Computed values

ZrI4 adsorbate on D0₂₃-type ZrAl3(110), Al termination by rev-vdW-DF2 → shortest adsorbate-surface Zr-Zr bond length 3.07 Å, shortest Zr–Al bond length between adsorbate and surface 3.17 Å, shortest I–Al bond length between adsorbate and surface 2.76 Å, length of the longest Zr-I bond within the adsorbed species 2.95 Å